r2SCAN predicts that YTaB4 (space group P6/mmm) has a B–B nearest-neighbor distance of 1.81 angstrom, a shortest Ta–B distance of 2.45 angstrom and a shortest Y–B distance of 2.68 angstrom. r²SCAN+U predicts that Ta₂Mn₄O₉ (space group Cc) has a manganese 3d occupation number per atom of 5.2, a centroid of the occupied Mn 3d PDOS (E_VBM = 0) of -2.40 eV, a tantalum 5d occupation number per atom of 2.4, a centroid of the occupied Ta 5d PDOS (E_VBM = 0) of -5.16 eV, an oxygen 2p occupation number per atom of 5.1 and a centroid of the occupied O 2p PDOS (E_VBM = 0) of -3.85 eV.